Calculations on CuAl3P2Se2 (P-4m2) with Boltzmann equation in the hybrid HSE06 yield a relative coherence contribution to the lattice thermal conductivity at 300 K (BTE, HSE06) of 1.17 %, a κ_L anisotropy (max/min) at 300 K from the HSE06 phonon BTE of 2.57, a lattice contribution to the thermal conductivity at 300 K, minimized over direction (Boltzmann equation, HSE06 hybrid functional) of 4.23 W m⁻¹ K⁻¹, an average phonon broadening relative to mode frequency at 300 K from the BTE with the HSE06 hybrid functional of 1.10 % and an average lattice thermal conductivity at 300 K (HSE06) of 8.67 W m⁻¹ K⁻¹. Calculations on orthorhombic CaLa2O4 (Cmce, No. 64) with HSE06 hybrid DFT yield a magnetic moment of 0.00 μB/atom. Calculations on BaSrAuN (Cmcm) with r2SCAN with the gap of HSE06, with independent particles yield a film extinction coefficient at 193 nm of 0.99 and a film refractive index at 193 nm of 1.44. With r2SCAN+U, we obtain for 12R-Ba4CeMn3O12 a rigidity modulus of 44 GPa and a tensile modulus of 117 GPa. With Boltzmann equation in r2SCAN+U, we obtain for CrVO3 (R3c) (remark: without scattering by spins) a r2SCAN+U Boltzmann-transport phonon thermal conductivity anisotropy factor (highest/lowest direction) at T = 300 K of 1.10, a smallest principal value of the lattice thermal conductivity tensor at 300 K from the Boltzmann transport equation with r²SCAN+U of 28.04 W m⁻¹ K⁻¹ and an isotropically averaged lattice contribution to the thermal conductivity at 300 K (DFT+U, r2SCAN functional) of 28.97 W m⁻¹ K⁻¹. Calculations on monoclinic Sc5AsTe5 (C2/m, No. 12) with r2SCAN+rVV10 yield a volumetric mass density of 5.44 g/cm3, an E_compound − E_competing phases of 44 meV per atom, an atomisation energy per atom of 4.78 eV atom⁻¹ and a density of states at the Fermi energy of 0.43 per eV per atom. Calculations on monoclinic Cu2Ga2TeS3 (C2, No. 5) (gap: HSE06, wavelength: 589, thickness: 500) with an independent-particle absorption spectrum (r2SCAN+rVV10, shifted to HSE06's gap) yield a calculated optical absorption edge minus bandgap of 0.10 eV, an index of refraction at 589 nm of 3.11 and an optical anisotropy Δn (589 nm) of 0.058. With AMSET without the carriers' screening of phonons (r2SCAN's bands fitted to HSE06's, with spin-orbit coupling), we obtain for orthorhombic Ba2ZnS3 (Pnma, No. 62) a Fröhlich scattering fraction for electrons in the impurity-free crystal at 600 K of 99 %, an n-type power factor anisotropy at 600 K (AMSET, best-axis peak over worst-axis value at the same doping) of 7.6, an AMSET power factor at 600 K and optimal electron doping along the most favourable axis of 6.4 μW/(cm K²), a σ (AMSET, n_e = 10¹⁹ cm⁻³, T = 600 K) of 13 S/cm and a μ_e (n = 10¹⁹ cm⁻³, 600 K, AMSET) of 8 cm² V⁻¹ s⁻¹.